Calculated properties

compound & space group & system & method & remark & result \\
\hline
Bi$_{2}$LaO$_{4}$I & No. 123 & neutral Xe$_{\mathrm{i}}$, periodic cell with 32 atoms & r2SCAN & - & max. displacement of host atoms 2.253 Å \\
BaYF5 & C2/c & Cd substituting for Y, 1 in 4 & PBE0 & - & calculated max. energy gap near E$_{F}$ 5.201 eV; calculated HOMO-LUMO energy gap ΔE$_{HL}$ 3.767 eV; net μ$_{spin}$ per cell 1 Bohr magnetons; maximum local spin moment 0.498 Bohr magnetons \\
CuPdZrMg & No. 216 & - & mBEEF & doubtful: it includes the strain energy of another functional's geometry & ΔH$_{f}$ -0.52 eV atom⁻¹ \\
SnAl$_{5}$Sr$_{5}$ & No. 187 & neutral V$_{\mathrm{Sr}}$ (16-fold site), 44 atoms per supercell, pure elements as reference & SCAN+rVV10 & doubtful: it includes the strain energy of another functional's geometry & ΔE$_{f}$ 1.73 eV \\
Sn$_{5}$S$_{2}$Se$_{8}$ & No. 12 & sheet, 2L & rev-vdW-DF2 & - & valence band maximum below the vacuum level 6.19 eV \\
AlGa$_{5}$InAs$_{7}$ & No. 160 & neutral V$_{\mathrm{Ga}}$ (site 2 of 5), periodic cell with 42 atoms & AM05 & - & maximum local spin moment 0.121 Bohr magnetons \\
VNb$_{5}$(010) slab & No. 12 & thickness t = 13.6 Å & PET-MAD-S 1.6 (machine-learned potential) & - & surface energy per unit area 2.13 J/m^2 \\
AlGaPSb & No. 156 & neutral V$_{\mathrm{P}}$ (site 2 of 3), 48 atoms per supercell, pure elements as reference & LDA & doubtful: it includes the strain energy of another functional's geometry & ΔE$_{f}$ 2.59 eV \\
LiTiFePt & F-43m & (110) surface, 8.3 Å film & LDA & - & work function 3.89 eV \\
Au$_{5}$Pd$_{4}$(100) slab & No. 139 & thickness t = 17.0 Å & EAM (force field) & - & surface energy per unit area 1.41 J/m^2 \\
Sn$_{2}$Co & No. 140 & Ga$_{\mathrm{Co}}$, 1 out of 8 & vdW-DF2 & - & mean density of states in a window of roughly ±0.4 eV centred on E$_{F}$ 0.577 states/eV per atom \\
Al$_{2}$Ti$_{6}$C(111) slab & No. 225 & thickness t = 14.1 Å & PBEsol & - & mean nearest-neighbour (NN) spacing 2.246 Å; geometric slab thickness excluding atomic radii 11.93 Å; separation of the closest pair of atoms 2.039 Å \\
NiRbBr$_{3}$(10$\bar{1}$0) slab & No. 194 & thickness t = 6.3 Å & HSE06 & not the ground state & net spin moment 0.40 μB per atom \\
PbSr$_{4}$S$_{5}$(110) slab & No. 87 & thickness t = 20.0 Å & r2SCAN & - & surface energy per unit area 0.71 J/m^2 \\
CrNa$_{2}$O$_{4}$ & No. 121 & neutral V$_{\mathrm{Cr}}$, periodic cell with 28 atoms & TPSS & - & calculated max. energy gap near E$_{F}$ 2.312 eV; calculated HOMO-LUMO energy gap ΔE$_{HL}$ 2.312 eV \\
Cs$_{4}$F$_{3}$Br & No. 47 & - & r2SCAN & - & ΔH$_{f}$ -2.60 eV atom⁻¹ \\